Calculated properties

## clean InP(110), Ru atom (in O3Ru; bonded to 3 O, and to In of the surface) of reacted RuO4 (split into O3Ru (on In and P) and O (on In and P)), adsorbed at a surface density of 0.68 × 10¹⁴ per cm²
r2SCAN ΔSCF on r2SCAN+rVV10 geometries results
remark: not checked against measurements; other products may be lower; less sure for a transition metal in a compound
Ru 3d5/2 initial-state shift vs. Ru bound to 4 O in RuO4(g): -6.27 eV